DFT results

gaseous InMe(vinyl)⁺, singlet, cation of: methyl(vinyl)indium | ωB97X-D3(BJ) | shortest distance from the central indium atom to a ligand carbon atom: 2.062 angstrom | longest In–C distance from the central atom to a ligand: 2.081 angstrom | angle subtended at In by two C atoms: 179 degrees
gaseous InMe2Et⁺, doublet, cation of: ethyldimethylindium | ωB97X-D3(BJ) | shortest distance from the central indium atom to a ligand carbon atom: 2.091 angstrom | longest In–C distance from the central atom to a ligand: 2.541 angstrom | smallest angle between two In–C bonds at the same In atom: 97 degrees | maximum bond angle θ(C-In-C): 165 degrees
gaseous InMe2(vinyl)⁻, doublet, anion of: dimethyl(vinyl)indium | ωB97X-D3(BJ) | shortest distance from the central indium atom to a ligand carbon atom: 2.213 angstrom | longest In–C distance from the central atom to a ligand: 2.221 angstrom | smallest angle between two In–C bonds at the same In atom: 106 degrees | maximum bond angle θ(C-In-C): 111 degrees
gaseous InCpCl2⁺, doublet, rearranged, cation of: dichloro(cyclopentadienyl)indium | ωB97X-D3(BJ) | In-C distance (min.): 2.286 angstrom | In-Cl distance (min.): 2.251 angstrom